Computed values

crystal & system & functional & remark & total electron-impact ionization cross section at 200 eV [Å²] & total electron-impact ionization cross section at 500 eV [Å²] & total electron-impact ionization cross section at 1000 eV [Å²] \\
\hline
gaseous BOCl2 & name: dichlorooxoboron & binary-encounter-Bethe (BEB) theory on G0W0 levels//ωB97X-D3(BJ) & not checked against measurements & 7.25 & 4.28 & 2.60 \\
gaseous HfF4(NCMe) & name: (acetonitrile)tetrafluorohafnium & binary-encounter-Bethe (BEB) theory on G0W0 levels//ωB97X-D3(BJ) & not checked against measurements & 12.7 & 8.15 & 5.13 \\
gaseous AlHF2 & name: difluorohydridoaluminium & binary-encounter-Bethe (BEB) theory on G0W0 levels//ωB97X-D3(BJ) & not checked against measurements & 4.43 & 2.82 & 1.77 \\
gaseous InCl3 & name: indium trichloride & binary-encounter-Bethe (BEB) theory on G0W0 levels//ωB97X-D3(BJ) & not checked against measurements & 10.5 & 6.26 & 3.82 \\
gaseous Si(OH)4 & name: tetrahydroxysilane & binary-encounter-Bethe (BEB) theory on G0W0 levels//ωB97X-D3(BJ) & not checked against measurements & 8.80 & 5.47 & 3.39 \\
gaseous TiF2Cl2 & name: dichlorodifluorotitanium & binary-encounter-Bethe (BEB) theory on G0W0 levels//ωB97X-D3(BJ) & not checked against measurements & 9.72 & 5.97 & 3.69 \\